1. Al2PSb [R3m], (11-20) surface, 12.4 Å film: PBE ionization energy 4.9 eV
2. Ru2PAs [Pmc21], (010) surface, 13.0 Å film: SevenNet-l3i5 (machine-learned potential) surface energy 1.6 J/m2
3. Hf1 O4 Si1 [P2_1/c], (001) slab, 7.5 Å film: HSE06@PBE calculated band gap 4.9 eV; vs experiment: bulk Hf1 O4 Si1 (amorphous): band gap 6.0 eV
4. Ag2 Co2 Cu1 Ir7 [Pm]: PBE density of states within about 0.4 eV of the Fermi level 1.019 states/eV per atom, spin polarisation near the Fermi level -0.46 %, largest spin moment on one atom 1.539 μB